Computed values

crystal; symmetry; case; functional; remark; result
LiTlNd2Mo4O16; C2/c; Nd-site Zr (ZrNd); r2SCAN with HSE06 band edges; further charges may be stable; "non-4f unpaired-electron count for net charge +1 0.00; non-4f unpaired-electron count for net charge 0 1"
MgGaF5; C222_1; Mg-site Er (ErMg); r2SCAN with HSE06 band edges; -; "non-4f unpaired-electron count for net charge +1 0.00; non-4f unpaired-electron count for net charge 0 1; non-4f unpaired-electron count for net charge -1 0.00"
TbSF; P4/nmm; Tb-site vacancy (VTb); r2SCAN with HSE06 band edges; further charges may be stable; "non-4f unpaired-electron count for net charge +1 0.00; non-4f unpaired-electron count for net charge -1 0.00; non-4f unpaired-electron count for net charge -2 1; non-4f unpaired-electron count for net charge -3 0.00"
Tm6UO12; R-3; antisite Tm on the U sublattice (TmU); r2SCAN with HSE06 band edges; further charges may be stable; "non-4f unpaired-electron count for net charge -1 0.00; non-4f unpaired-electron count for net charge -2 1; non-4f unpaired-electron count for net charge -3 0.00"
InF3 (indium trifluoride); R-3c, No. 167; Sm substitutional on In; r2SCAN with HSE06 band edges; -; "non-4f unpaired-electron count for net charge +1 1; non-4f unpaired-electron count for net charge 0 0.00"
CsHoCdTe3; Cmcm; antisite Ho on the Cd sublattice (HoCd); r2SCAN+rVV10 with HSE06 band edges; further charges may be stable; "non-4f unpaired-electron count for net charge +1 0.00; non-4f unpaired-electron count for net charge 0 1"
ZnPtF6; R-3; Dy on Pt's site; r2SCAN with HSE06 band edges; further charges may be stable; "non-4f unpaired-electron count for net charge 0 1; non-4f unpaired-electron count for net charge -1 0.00"
brookite TiO2; Pbca; Ti-site Pm (PmTi); r2SCAN with HSE06 band edges; -; "non-4f unpaired-electron count for net charge +2 1; non-4f unpaired-electron count for net charge +1 0.00; non-4f unpaired-electron count for net charge -1 0.00"
RbDyS2; R-3m; Dy-site Zr (ZrDy); r2SCAN+rVV10 with HSE06 band edges; further charges may be stable; "non-4f unpaired-electron count for net charge +1 0.00; non-4f unpaired-electron count for net charge 0 1"
Mg3V2O8; R-3m; Mg-site Tm (Tm_{Mg}); r2SCAN with HSE06 band edges; -; "non-4f unpaired-electron count for net charge +1 0.00; non-4f unpaired-electron count for net charge 0 1"
Rb2TbScTe4; P2/m; antisite Tb on the Rb sublattice (TbRb), 1e (0.5, 0.5, 0); r2SCAN+rVV10 with HSE06 band edges; -; "non-4f unpaired-electron count for net charge +2 0.00; non-4f unpaired-electron count for net charge +1 1; non-4f unpaired-electron count for net charge 0 2"
β-RbNdMo2O8; -; antisite Nd on the Rb sublattice (NdRb); r2SCAN with HSE06 band edges; -; "non-4f unpaired-electron count for net charge +2 0.00; non-4f unpaired-electron count for net charge +1 1"
NaPrTe2; Fd-3m; antisite Pr on the Na sublattice (PrNa); r2SCAN+rVV10 with HSE06 band edges; further charges may be stable; "non-4f unpaired-electron count for net charge +2 0.00; non-4f unpaired-electron count for net charge +1 1"
Rb2PtCl6; Fm-3m; Pt-site Nd (NdPt); r2SCAN+rVV10 with HSE06 band edges; -; "non-4f unpaired-electron count for net charge +1 0.00; non-4f unpaired-electron count for net charge 0 1; non-4f unpaired-electron count for net charge -1 0.00"
Ba2Si5N8; Pmn2_1; Ba-site Tb (TbBa), 2a (0, 0.14, 0.37); r2SCAN with HSE06 band edges; further charges may be stable; "non-4f unpaired-electron count for net charge +1 0.00; non-4f unpaired-electron count for net charge -1 2"
Sr3W2O9; C2/c; Sr-site Tb (TbSr), 4e (0, 0.24, 0.25); r2SCAN with HSE06 band edges; further charges may be stable; "non-4f unpaired-electron count for net charge +1 0.00; non-4f unpaired-electron count for net charge 0 1"
TbTaO4; C2/c; interstitial Tb; r2SCAN with HSE06 band edges; further charges may be stable; "non-4f unpaired-electron count for net charge +3 0.00; non-4f unpaired-electron count for net charge +2 1; non-4f unpaired-electron count for net charge +1 0.00; non-4f unpaired-electron count for net charge 0 1"
apatite-type Sr5V3O12F; -; Sr-site Gd (Gd_{Sr}), Wyck. 6h, x/a = 0.01, y/b = 0.25, z/c = 0.25; r2SCAN with HSE06 band edges; further charges may be stable; "non-4f unpaired-electron count for net charge +1 0.00; non-4f unpaired-electron count for net charge 0 1"
powellite (CaMoO4); -; Ca-site Tb (TbCa); r2SCAN with HSE06 band edges; further charges may be stable; "non-4f unpaired-electron count for net charge +1 0.00; non-4f unpaired-electron count for net charge 0 1"
Zn2MoO4(TeO3); P2_1; Te-site Tm (TmTe); r2SCAN with HSE06 band edges; -; "non-4f unpaired-electron count for net charge +3 0.00; non-4f unpaired-electron count for net charge +2 1; non-4f unpaired-electron count for net charge +1 0.00; non-4f unpaired-electron count for net charge 0 1; non-4f unpaired-electron count for net charge -1 0.00"
NaErO2; C2/c; Er-site Mg (MgEr), 4e (0, 0.31, 0.25); r2SCAN with HSE06 band edges; further charges may be stable; "non-4f unpaired-electron count for net charge 0 1; non-4f unpaired-electron count for net charge -1 0.00"
MgB2C2; Cmce, No. 64; substitutional samarium impurity at the magnesium site, Wyckoff site 8f, x = 0, y = 0.22, z = 0.49; r2SCAN with HSE06 band edges; -; "non-4f unpaired-electron count for net charge +1 0.00; non-4f unpaired-electron count for net charge 0 1"
Na3SmBr6; R-3; Sm-site Zr (ZrSm); r2SCAN+rVV10 with HSE06 band edges; -; "non-4f unpaired-electron count for net charge +1 0.00; non-4f unpaired-electron count for net charge 0 1; non-4f unpaired-electron count for net charge -1 2"
Ca2BiF; P2_1/c; Ca-site Sm (SmCa), 4e (0.36, 0.51, 0.22); r2SCAN+rVV10 with HSE06 band edges; -; "non-4f unpaired-electron count for net charge +1 0.00; non-4f unpaired-electron count for net charge 0 1"
Rb2Pt3S4; Fmmm, No. 69; substitutional samarium impurity at the platinum site, 8e (0.25, 0.25, 0); r2SCAN+rVV10 with HSE06 band edges; -; "non-4f unpaired-electron count for net charge +1 0.00; non-4f unpaired-electron count for net charge 0 1"
ZrGeO4; I41/a; Ho on Zr's site; r2SCAN with HSE06 band edges; further charges may be stable; "non-4f unpaired-electron count for net charge 0 1; non-4f unpaired-electron count for net charge -1 0.00"
LiScO2; I4_1/amd; Li-site Pr (PrLi); r2SCAN with HSE06 band edges; -; "non-4f unpaired-electron count for net charge +2 0.00; non-4f unpaired-electron count for net charge +1 1; non-4f unpaired-electron count for net charge -1 1; non-4f unpaired-electron count for net charge -3 1; non-4f unpaired-electron count for net charge -4 0.00"
Tb3WO6(BO3); P6_3; Tb-site Zr (ZrTb); r2SCAN with HSE06 band edges; further charges may be stable; "non-4f unpaired-electron count for net charge +1 0.00; non-4f unpaired-electron count for net charge 0 1"
zinc-blende Ge0.5Si0.5; F-43m; Si-site Gd (GdSi); r2SCAN with HSE06 band edges; -; "non-4f unpaired-electron count for net charge +1 0.00; non-4f unpaired-electron count for net charge 0 1; non-4f unpaired-electron count for net charge -1 0.00"
ErCuS2; Pnma; Er interstitial (Er_{i}); r2SCAN with HSE06 band edges; -; "non-4f unpaired-electron count for net charge +3 0.00; non-4f unpaired-electron count for net charge +2 1; non-4f unpaired-electron count for net charge +1 0.00; non-4f unpaired-electron count for net charge 0 1"
CsTbZnSe3; Cmcm; Tb-site Mg (MgTb); r2SCAN+rVV10 with HSE06 band edges; further charges may be stable; "non-4f unpaired-electron count for net charge 0 1; non-4f unpaired-electron count for net charge -1 0.00"
Tb2Ti2O5S2; I4/mmm; Tb-site Mg (MgTb); r2SCAN with HSE06 band edges; further charges may be stable; "non-4f unpaired-electron count for net charge 0 1; non-4f unpaired-electron count for net charge -1 0.00"